Formula, System, Theory, Remark, Result
interstitial H atom at the (011) twin interface of TiSi₂ (C54), "most stable interstitial site, one solute atom per 1.13 nm², with a the shortest axis and c the longest", r²SCAN, not checked against measurements, energy of the segregated solute minus that of the solute at an interstitial site in bulk TiSi₂ -0.45 eV
interstitial F at the coincidence interface of C54 TiSi2(001) with Ta-terminated WC-type TaN(0001), "area per solute 1.38 nm², commensurate at 7:19 surface cells, twist angle of 4.2°, in-plane strains of -1.2% and -1.8% in TaN, lattice axes labelled a < b < c", r²SCAN, "not checked against measurements; an idealized interface, with no sites tried inside the TaN; the host has moments that may be an artifact", "segregation energy of the most favorable segregation site, with respect to an interstitial site in bulk TiSi₂ (negative for binding) -2.82 eV"
interstitial F at the coincidence interface of C54 TiSi2(001) with Ru(0001), "one solute atom every 0.79 nm², ruthenium strained 2% and 1.4% to fit a 1:3 ratio of surface cells at 29.9° rotation, in the setting with a shortest and c longest", r²SCAN, "not checked against measurements; an idealized interface, with no sites tried inside the Ru", "segregation energy of the most favorable segregation site, with respect to an interstitial site in bulk TiSi₂ (negative for binding) -0.45 eV"
interstitial C at the coincidence interface of C54 TiSi2(001) with two sheets of graphene, "one solute atom per 0.59 nm², matched at 1:4 surface cells, rotated by 0.1°, graphene strained by -2.8% and -3.4%, with a the shortest axis and c the longest", rev-vdW-DF2, "not checked against measurements; an idealized interface, with no sites tried inside the graphene", "segregation energy of the most favorable segregation site, with respect to an interstitial site in bulk TiSi₂ (negative for binding) -1.42 eV"
interstitial C at the coherent interface of C54 TiSi2(001) with O-terminated α-quartz SiO2(0001), "most stable interstitial site, one solute atom per 0.59 nm², matched at 1:1 surface cells, rotated by 0.1°, SiO2 strained by -2.9% and -3.4%, with a the shortest axis and c the longest", r²SCAN, "not checked against measurements; an idealized interface, with no sites tried inside the SiO2", energy of the segregated solute minus that of the solute at an interstitial site in bulk TiSi₂ -1.94 eV
interstitial O at the coincidence interface of C54 TiSi2(001) with bcc Ta(110), "one solute atom every 1.18 nm², tantalum strained 1.6% and 0.2% to fit a 6:15 ratio of surface cells at 10.7° rotation, in the setting with a shortest and c longest", PBEsol, "not checked against measurements; an idealized interface, with no sites tried inside the Ta", "segregation energy of the most favorable segregation site, with respect to an interstitial site in bulk TiSi₂ (negative for binding) -2.69 eV"
interstitial O at the metastable form of the coincidence interface of C54 TiSi2(001) with N-terminated wurtzite AlN(000-1), "area per solute 0.79 nm², commensurate at 4:9 surface cells, twist angle of 0.1°, in-plane strains of 2.5% and 1.9% in AlN, lattice axes labelled a < b < c", PBEsol, "not checked against measurements; an idealized interface, with no sites tried inside the AlN; the clean interface may be only metastable", "segregation energy of the most favorable segregation site, with respect to an interstitial site in bulk TiSi₂ (negative for binding) -3.29 eV"
interstitial C at the coincidence interface of C54 TiSi2(001) with Si-terminated 3C-SiC(111), "one solute atom per 0.59 nm², matched at 3:7 surface cells, rotated by 10.7°, SiC strained by 1.6% and 1%, with a the shortest axis and c the longest", PBEsol, "not checked against measurements; an idealized interface, with no sites tried inside the SiC", "segregation energy of the most favorable segregation site, with respect to an interstitial site in bulk TiSi₂ (negative for binding) -1.37 eV"